Computed values

* WMoO6 in Pmn21, sheet, 2 layers: r²SCAN+rVV10 E_vac − E_VBM 9.19 eV
* ThOs2B2 in Fddd: DFT-LDA mean density of states in a window of roughly ±0.4 eV centred on E_F 0.353 states/eV per atom